- amorphous Al2O3 on amorphous InGa3Zn2O8, added Sn atom (bonded to 5 O at 1.95 to 2.18 Å; 0.1 Å into the amorphous Al2O3 from the interface) at Sn on Ga's site with added H (charge +2; 0.6 Å into the amorphous InGa3Zn2O8 from the interface) in a stack: PBEsol ΔSCF on HSE06 geometries (remark: atoms' shifts narrowly missed their lab check; one small model of the interface; includes a wider rearrangement of the stack; an unsure alignment) core-level Sn 3d5/2 binding energy (on a scale that puts the mean O 1s line of the amorphous Al2O3 at 531 eV, calibrated to one measured line of each element) 487.13 eV
- AlAs (space group F4̄3m, cubic), in biaxial tension in (111), equal strains in the plane, free along its normal: PBEsol (remark: not checked against measurements) ideal biaxial strength (first maximum of the true stress) 13.8 GPa, biaxial engineering strain at peak stress 22 %
- amorphous In-Ga-Zn oxide (In:Ga:Zn = 3:1:2), O atom (bonded to 2 In, 1 Ga and 1 Zn; 3.84 Å from the defect) at an O vacancy holding one H (charge -1; as H on metal; the missing O was bonded to 1 In and 3 Zn; nearest metals Zn at 1.7 Å, Zn at 1.9 Å, In at 2.0 Å, Zn at 2.1 Å and Zn at 3.3 Å): r2SCAN (remark: such values missed their lab check; a learned potential made the glass; it may ionize in a larger cell; metals trap two of the electrons, and in HSE06 such forms are almost never as stable as charge +1) ¹⁷O NMR quadrupolar coupling parameter C_Q 2.87 MHz, electric-field-gradient (EFG) asymmetry η 0.27
- reaction Ni(Me-amd)2* + O* → Ni(CH3NC(CH3)NCH2)(Me-amd)* + OH* on Ni(111), Me-amd: N,N'-dimethylacetamidinate: optB88-vdW//rev-vdW-DF2 (remark: the same calculation in rev-vdW-DF2 missed its lab check; the barrier may be too low, as DFT didn't follow the whole path) transition-state energy relative to the separately adsorbed reactants 1.13 eV
- h-BN, complex formed by a N antisite on the B site and a C-for-B substitution (NB–CB), at the measured lattice, charge 0, spin 1/2, about C1 symmetry: HSE06 total net spin on boron atoms 0.13 electrons, total net spin on carbon atoms 0.03 electrons, total net spin on nitrogen atoms 0.83 electrons
- CoAl (space group Pm-3m), cleavage on the (111) plane, cut between atomic planes 0.81 Å apart, with Al outermost on one side and Co on the other: r2SCAN (remark: not checked against measurements; alternating moments, which are left out, would lower it) sum of the unrelaxed surface energies of the two cleavage faces (γ1 + γ2) 6.37 J/m², σ_max of the rigid traction–separation curve 39.5 GPa, opening displacement at peak traction 0.6 angstrom, unrelaxed work of separation per bond broken 0.46 eV
- reaction 3 Al(CH3CH(CH2)CH3)3(g) + 1/2 [Cu(Me-amd)]2(g) → CuAl2(s) + Al(CH3CH(CH2)CH3)2(Me-amd)(g) + 7 CH3C(CH2)CH3(g) + 7/2 H2(g), Me-amd: N,N'-dimethylacetamidinate: r2SCAN+rVV10//rev-vdW-DF2 (remark: this method missed its lab check, putting depositions too far uphill) electronic energy change of the reaction, ΔE 2.76 eV, ΔrG at 200 °C, pi = 1 bar for every gas -3.85 eV, ΔrG at 300 °C, pi = 1 bar for every gas -5.03 eV, ΔrG at 400 °C, pi = 1 bar for every gas -6.20 eV
- ionization of [Sc(C₂H₅O₇P₂)(H₂O)₄] in water to its conjugate base [Sc(C₂H₅O₇P₂)(OH)(H₂O)₃]⁻ and H⁺, ligand, in any protonation state: 1-hydroxyethane-1,1-diphosphonate: r2SCAN-D4/SMD//B3LYP-D4 with 12 explicit outer waters (remark: the same calculation in ωB97M-V/SMD missed its lab check; the method's mean absolute error on like measurements is 2.6 log units) acid dissociation constant (pKa) at 25 °C 1.4
- HfB2 (space group P6/mmm), interstitial Cl, another low site, Cl next to 1 B and 3 Hf, 1.28 Å from the nearest ideal B site: r2SCAN (remark: not checked against measurements) E − E_ref (no ZPE, ref. = most stable site in r2SCAN, with Cl adjacent to 2 B) 0.22 eV
- α-cristobalite SiO2(101) with 4.9 single silanols per nm², band of the O-H stretch of hydrogen-bonded OH bonded to Ge (mixed with the O-H stretch of hydrogen-bonded OH bonded to Si; the lower in wavenumber of 2 such; one mode per cell) at the reacting site before the step Ge-O-H* + HfCl4 → Ge-O-HfCl3* + HCl (earlier: GeCl4 binds at O-H and loses Cl as HCl, then H2O replaces the grafted group's Cl with OH, releasing HCl (three times)), 1.6 nm² cell: r2SCAN+rVV10 average length of the stretching bonds 0.984 angstrom, Cartesian IFC between the bonded atoms in the bond direction 39.5 eV/Å², HB length (H...O) 1.74 angstrom
- diffusion of the pair of substitutional Si and a vacancy on Al sites along the Σ5 (310)[001] symmetric tilt grain boundary in CsCl-type RhAl: r2SCAN (remark: not checked against measurements) [001] migration barrier 1.35 eV, [13̄0] migration barrier 3.54 eV, excess migration barrier over bulk for the easiest direction -1.00 eV, migration barrier in the easiest direction minus the bulk's, plus the segregation energy -1.67 eV
- intermediate of the gas-phase ligand exchange NbCp(CO)4 + AlH3 → NbH(CO)4 + AlH2Cp, singlet, with both the old and the new bonds: PW6B95-D3(BJ)//ωB97X-D3(BJ) (remark: not checked against measurements) enthalpy at 298 K with respect to the infinitely separated reactants 30.8 kJ mol⁻¹
- N on O's site near the interface of SiO2 on the polar faces of GaN, 1.2 Å into the amorphous SiO2 from interface 2, the N face, (000-1), of GaN against SiO2, at a site bonded to 2 Si: r2SCAN (remark: one site in one model; a metastable level in HSE06; the same calculation in HSE06 missed its lab check) thermodynamic charge-state transition energy (0/-1) from the valence band top of GaN 1.23 eV
- α-Al2O3 (space group R-3c), N on O's site next to Zr on Al's site, charge -1, spin 1/2, about C1 symmetry, nucleus: O with 3 Al at 1.81 to 2.04 Å and 1 Zr at 2.22 Å, 2.22 Å from the atom with the most spin: DD-PBE0 on HSE06 geometries ¹⁷O isotropic hyperfine coupling constant -8.75 MHz, uniaxial hyperfine constant b of the oxygen-17 nucleus (A∥ = a + 2b) -3.68 MHz, N↑ − N↓ in the atom's Voronoi cell 0.041 electrons
- β-Si₃N₄(0001) with 6.0 NH₂/nm² and 6.0 NH/nm², band of the bend of CH bonded to two C and Ru (mixed with the C-C stretch of CH bonded to two C and Ru; the 3rd highest in wavenumber of 4 such; 2 modes per cell) at the reacting site after the step N-H* + RuCp2 → N-Ru(C5H5)* + CpH, 1.5 nm² cell: r2SCAN+rVV10 (remark: the product may have lower forms) weight of the assigned motion in the band 48 %
- ScAl (space group Pm3̄m, cubic), interstitial B (Bᵢ) diffusion: RPBE + harmonic transition-state theory on rescaled r2SCAN geometries and vibrations (remark: not checked against measurements; the whole cell distorts at a saddle, so it may depend much on the cell's size) log10 of the diffusion coefficient in m²/s at 100 °C -15.8, log10 of the diffusion coefficient in m²/s at 400 °C -11.6, log10 of the diffusion coefficient in m²/s at 800 °C -9.6, diffusion activation energy Q (from the slope of the Arrhenius plot at 400 °C) 0.70 eV, log10 D0 (D0 in m²/s, T = 400 °C) -6.4
- Si₄O₅N₂ film on the Si(001) substrate, Si atom (bonded to 4 Si at 2.36 to 2.39 Å; 2.7 Å from the defect's centre; 4.8 Å into the Si from the interface) at interstitial H (charge -1; 7.4 Å into the Si from the interface) in a stack: r2SCAN ΔSCF on HSE06 geometries (remark: atoms' shifts narrowly missed their lab check; one small model of the interface; the frozen core made Si's shifts 12% too large in test molecules) XPS binding-energy shift of Si 2p from the same atom's defect-free value -0.62 eV
- Si substituting for Mo at the coincidence interface of tetragonal MoSi2(110) with Si-terminated 3C-SiC(111), substituting for Mo 1.2 Å from the interface plane, one antisite atom per 0.71 nm², matched at 4:9 surface cells, rotated by 0.1°, SiC strained by -2% and -2.3%: r2SCAN (remark: not checked against measurements; an idealized interface, with no sites tried inside the SiC) solute segregation energy, referenced to a substitutional site in bulk MoSi₂ (negative values favour segregation) -2.76 eV
- GeO₂ film on the Ge(001) substrate, Ge atom (bonded to 4 O at 1.72 to 1.74 Å; 3.7 Å from the defect's centre; 3.1 Å into the amorphous GeO2 from the interface) at interstitial H (charge -1; 3.9 Å into the amorphous GeO2 from the interface) in a stack: r2SCAN ΔSCF on HSE06 geometries (remark: atoms' shifts narrowly missed their lab check; one small model of the interface; a bond of the stack has broken; includes this model's interface dipole) Ge 2p CLS vs. the average BE inside defect-free Ge 1.85 eV
- amorphous Ga-Zn mixed oxide with a molar Ga-to-Zn ratio of 1:1, O atom (bonded to 2 Ga and 2 Zn at 1.86 to 2.28 Å), defect-free, quenched sample 5: r2SCAN (remark: such values missed their lab check; a learned potential made the glass; the sign means little, as η is near 1) ¹⁷O NMR quadrupolar coupling parameter C_Q 3.59 MHz, electric-field-gradient (EFG) asymmetry η 0.93
- amorphous multicomponent oxide with In, Ga and Zn cations in a mole ratio of 1:4:1, O atom (neighbours Ga at 1.88 Å (which has 4 O), Ga at 1.96 Å (5 O), Ga at 2.02 Å (5 O); 2.61 Å from the defect) at an O vacancy (charge +2; the missing O was bonded to 1 In and 2 Ga; nearest metals In at 1.8 Å, Ga at 2.2 Å, Ga at 2.5 Å, In at 3.2 Å and Ga at 3.5 Å), 1 eV broadening, energy scale calibrated to ZnO's measured peak: r2SCAN with a full core hole (remark: not checked against measurements; a learned potential made the glass; includes a lasting rearrangement of the glass) O K-edge σ_abs at peak 1 of 4 1.36 Mb, oxygen K-edge photoabsorption cross section at peak 2 of 4 0.87 Mb, O K-edge NEXAFS cross section at the 3rd of 4 maxima 0.71 Mb, O K-edge absorption cross section at the 4th of 4 peaks 0.55 Mb
- BP (space group F4̄3m, cubic), in shear on (111) along [-1-12], other stresses relaxed: r2SCAN d_min(B–P) at peak stress (neighbor pairs of the unstrained lattice) 1.88 angstrom, maximum B–P bond length at peak stress (bonds as defined in the unstrained crystal) 2.10 angstrom
- Pca2₁ ZrO₂ with an uncompensated oxygen-vacancy concentration of 1.56% of the O sublattice, (111) film at -2% biaxial strain, Zr32O63 cell, uniform polarization reversal through the tetragonal structure: HSE06 on r2SCAN+rVV10 geometries computed band-gap energy (at the transition state) 2.28 eV
- adsorbate-free W(110), In atom (bonded to 4 W of the surface) of reacted InCl3 (split into In (on W) and 3 × Cl (on W)), coverage 0.88 per nm²: PBEsol ΔSCF on r2SCAN+rVV10 geometries (remark: not checked against measurements; other products may be lower) work-function-corrected In 3d5/2 binding energy shift vs. In with 3 bonded Cl neighbours in InCl₃ vapour (Φ of the adsorbate-free surface added) -4.97 eV
- gas-phase ion-pair formation e⁻ + ScPhCl2 → ScPhCl⁺ + Cl⁻ + e⁻: r2SCAN-D4//ωB97X-D3(BJ) (remark: not checked against measurements) thermochemical threshold at 0 K 7.75 eV
- 2H-stacked MoSe₂ (P63/mmc) in which vanadium substitutes for 4.17% of the molybdenum atoms (impurity density 6.7×10²⁰ cm⁻³), bulk layered crystal, periodic array of neutral dopants, at the undoped r2SCAN+rVV10 lattice, no spin-orbit coupling: LAK on r2SCAN+rVV10 geometries (remark: the same calculation in HSE06 missed its lab check; the sampled k-points may miss some valleys) optical m* for p-type carriers 1.09 m_e, unscreened plasma frequency 0.921 eV
- CrSi2 (space group P6222), C40 structure, in tension along [2-1-10], other stresses relaxed: r2SCAN (remark: this method missed its lab check) ideal strength in tension (first peak of the true stress vs. strain curve) 34.7 GPa, normalised ideal strength σid/E 0.083
- polar o-HfO₂ co-doped on the cation sublattice with Mg (6.25%) and Mo (6.25%), stress-free, one quasi-random Hf28Mg2Mo2O64 cell, single domain, axis 1 the long one and 3 along the polarization as counted from fluorite: r2SCAN+rVV10 (remark: not checked against measurements) stiffness tensor element c11 348 GPa, stiffness tensor element c22 387 GPa, stiffness tensor element c33 383 GPa, stiffness tensor element c23 123 GPa, stiffness tensor element c13 96 GPa, stiffness tensor element c12 131 GPa
- diamond cubic Si (space group Fd3̄m, cubic), complex formed by substitutional Zn and substitutional In (ZnSi–InSi), in its lowest form at each charge: DD-r2SCAN V_rel (q = 0) 13.2 Å³, (dE_f/dε_∥)_min over orientations, (001) biaxial strain, tension positive, q = 0 -129 meV/%, (dE_f/dε_∥)_max over orientations, (001) biaxial strain, tension positive, q = 0 -90 meV/%, dE_f/dε for uniaxial stress ∥ [110] (ε > 0 in tension, q = 0, min. over orientations) -133 meV/%, maximum ∂E_form/∂ε over orientations, uniaxial tension along [110] with lateral relaxation, charge state 0 13 meV/%
- near-interface C dangling bond (Si3 backbonds) + NH₂, SiO₂ on polar 4H-SiC, 1.0 Å into the 4H-SiC from interface 2, the C face, (000-1), of 4H-SiC against SiO2: HISS (remark: one site in one model; the site was built around H, so may be tight; a lower structure may be missing; its depth differs with its charge; not checked against measurements) free-radical NH₂ binding energy (positive for binding), total charge +1 unchanged 3.33 eV, free-radical NH₂ binding energy (positive for binding), total charge 0 unchanged 2.41 eV, binding energy (positive if bound) relative to a free NH2 radical (Fermi level at the VBM of 4H-SiC) 3.17 eV, binding energy (positive if bound) relative to a free NH2 radical (Fermi level at mid-gap of 4H-SiC) 2.41 eV, binding energy (positive if bound) relative to a free NH2 radical (Fermi level at the CBM of 4H-SiC) 0.93 eV
- NbN (space group P-6m2), Y migration by the vacancy mechanism, on Nb's site, paired with a vacancy of Nb: PBEsol on r2SCAN geometries (remark: not checked against measurements) binding energy of the solute–vacancy pair (positive values mean binding) 0.73 eV
- Co (space group Fm3̄m, cubic), surface step with line direction [011] on the (100) plane, unreconstructed, one layer high, from the vicinal (7 -1 1) surface with terraces 8.6 Å wide: r2SCAN+rVV10 on rescaled PBEsol geometries (remark: such dipoles came out smaller than the few measured ones) dipole moment per step-edge period μ_step (positive for a work function decrease) 0.019 D